crystal & space group & case & theory & result \\
\hline
tetragonal RuPt$_{2}$Ni$_{2}$Al$_{5}$ & P4mm, no. 99 & neutral Pt-on-Ni antisite (14-fold site), 40-atom supercell & r²SCAN & density of states within about 0.4 eV of the Fermi level 0.355 states/eV per atom \\
fluorite-type CoSi2 & Fm-3m & Cd substituting for Co, 1 in 16 & r²SCAN+rVV10 & density of states within about 0.4 eV of the Fermi level 0.295 states/eV per atom \\
C11b Ti$_{2}$Pd & - & Bi substituting for Ti, 5.56% Bi doping & SCAN+rVV10 & density of states within about 0.4 eV of the Fermi level 0.770 states/eV per atom \\
cubic Hf$_{3}$Zn$_{3}$N & Fd$\bar{3}$m, no. 227 & - & r²SCAN & density of states within about 0.4 eV of the Fermi level 0.552 states/eV per atom \\
hexagonal Sc$_{2}$ZnAl$_{3}$ & P6$_{3}$/mmc, no. 194 & Sn substituting for Zn, 1 in every 6 substituted & HSE & density of states within about 0.4 eV of the Fermi level 0.523 states/eV per atom \\
monoclinic La$_{3}$Ru$_{2}$Sn$_{7}$ & P2/m, no. 10 & In substituting for Sn (site 3 of 4), 1 in every 14 substituted & rev-vdW-DF2 & density of states within about 0.4 eV of the Fermi level 0.623 states/eV per atom \\
Zr2TaNb3N2 & Imma & - & r²SCAN & density of states within about 0.4 eV of the Fermi level 0.680 states/eV per atom; energy of mixing from ZrNb2N and ZrTa2N in the P4/nmm structure -0.134 meV/atom \\
tetragonal MgTi$_{2}$Pt$_{2}$ & P4/mbm, no. 127 & - & GGA-PBEsol & density of states within about 0.4 eV of the Fermi level 0.799 states/eV per atom \\
orthorhombic La$_{2}$Pd$_{4}$Ga$_{3}$Si & C222, no. 21 & - & SCAN+rVV10 & density of states within about 0.4 eV of the Fermi level 0.544 states/eV per atom \\
tetragonal MgLa$_{2}$InN & P4/mmm, no. 123 & - & rev-vdW-DF2 & density of states within about 0.4 eV of the Fermi level 0.432 states/eV per atom \\
Y2Ir3NiAl4 & P-4m2 & neutral Ni interstitial, 30-atom cell & HISS & density of states within about 0.4 eV of the Fermi level 0.379 states/eV per atom \\
monoclinic Sr$_{2}$CeIrO$_{6}$ & P2$_{1}$/c, no. 14 & neutral Sr-on-Ir antisite, 40-atom supercell & r²SCAN & density of states within about 0.4 eV of the Fermi level 0.224 states/eV per atom; spin polarisation near the Fermi level -85.17 %; net spin moment of the cell 5 μB; largest spin moment on one atom 1.053 μB \\